First-principles data

1. Sr$_{2}$CrWO$_{6}$ (strontium chromium tungsten oxide) (space group I4/mmm, tetragonal): r2SCAN+U mean atomic volume 12 A^3/atom
2. Fr$_{3}$SbTe$_{3}$(100) slab (space group P2$_{1}$3, cubic): r2SCAN+rVV10 (remark: about 0.6 eV more on a face of like energy) semilocal IP 4.07 eV, electron affinity (semilocal DFT) 2.10 eV
3. Hf$_{3}$TiN (hafnium titanium nitride) (space group C2/m, monoclinic): r²SCAN Wulff shape elongation 1.1, flatness of the equilibrium crystal habit 1.04, fraction of the Wulff shape covered by the predominant {hkl} family 23 %, weighted surface energy of the Wulff shape 1.99 J/m², nanoparticle formation energy (size 5 nm) -0.502 eV atom⁻¹, degree of sphericity of the equilibrium crystal habit 0.94
4. CaBi$_{2}$O(BO$_{3}$)$_{2}$ (space group Pnma, orthorhombic): r2SCAN+rVV10 elastic shear modulus 34 GPa, modulus of elasticity 86 GPa
5. ZrTa$_{2}$C$_{2}$ (zirconium tantalum carbide) (space group R$\bar{3}$m, rhombohedral), (01$\bar{1}$5) facet: r²SCAN γ$_{surf}$ 2.2 J/m²
6. K$_{2}$CaSnO$_{4}$ (potassium calcium tin oxide) (space group Pbcm, orthorhombic), (001) facet: band alignment in G0W0 (on r2SCAN's bands) (remark: about 3.9 eV more on a face of like energy) G₀W₀ ionization energy (IE) of the lowest-energy facet 2.86 eV, G0W0 electron affinity -2.33 eV
7. brannerite-type ZnV$_{2}$O$_{6}$ (space group C2/m, monoclinic): r²SCAN density 4.36 g/cm³, decomposition energy (negative if stable) 5 meV/atom, cohesive energy of the solid 5.43 eV atom⁻¹; vs observed: ZnV2O6 (C2): density 4.38 g/cm³ (single crystal, X-ray density)
8. Ba3AlTa2NbO12 (space group C2/m), ion: Cu, by: interstitial, directions: 1: HSE06 (on a learned potential's structures, which DFT didn't relax again where its forces were small, with any size correction from that potential's own relaxations, and in HSE06's lattice) HSE06 migration barrier of interstitial Cu along the lowest-energy path 3.03 eV
9. eskolaite (Cr$_{2}$O$_{3}$), ion: Cu, by: interstitial, directions: 1: a search for hops corrected in HSE06 (with a learned potential, which alone relaxed some or all structures) HSE06 migration barrier of interstitial Cu along the lowest-energy path 2.99 eV
10. Sc7Zr11HgB34Bi (space group P3m1): r²SCAN flatness of the equilibrium crystal habit 8.78, fraction of the Wulff shape covered by the predominant {hkl} family 82 %, weighted surface energy of the Wulff shape 0.81 J/m²
11. Sr$_{2}$BeSbAs (space group I4$_{1}$22, tetragonal): r2SCAN+rVV10 magnetic moment per atom 0.0 μB per atom
12. Zr$_{8}$Ge$_{8}$Sb$_{3}$AsTe$_{4}$ (space group Cmm2, orthorhombic): r²SCAN mean atomic volume 21 A^3/atom